Simulation summary

An As-on-Ge substitution in GaGe2Bi (#122) (1 of 16 replaced) was studied in r2SCAN meta-GGA, where its density of states within about 0.4 eV of the Fermi level equals 0.177 states/eV per atom.
SnZn2MgSe4 (#121) was studied in r2SCAN meta-GGA, where its theoretical band gap equals 1.04 eV.
Within r2SCAN meta-GGA, In3Au6Sb2 (#14) is found to have a formation energy of -0.09 eV per atom.
The (100) surface of Ti6RhCu (I4/mmm) (4.3 Å film) was studied in HSE06 hybrid DFT, where its work function equals 4.03 eV.
The (1 0 0) facet of PdSr2 (#140) (film thickness 11.1 Å) was studied in HISS, where its density of states within about 0.2 eV of the Fermi level equals 0.429 states/eV per atom.
Within PET-MAD-S 1.6+D3(BJ) (machine-learned potential), the (1 0 0) facet of CdCaBaPAs (#36) (film thickness 8.7 Å) is found to have a surface energy of 1.08 J/m².
The (1 0 0) facet of Ga3CuNd (#107) (film thickness 4.2 Å) was studied in SevenNet-0 (machine-learned potential), where its surface energy equals 0.97 J/m².
Within r²SCAN+rVV10, the (11-20) facet of B8 baria (film thickness 3.7 Å) is found to have an electron affinity of 0.71 eV. When BaO (Fm-3m) is measured, the electron affinity is 0.6 eV (approximate, oxide cathode, photoemission and absorption thresholds).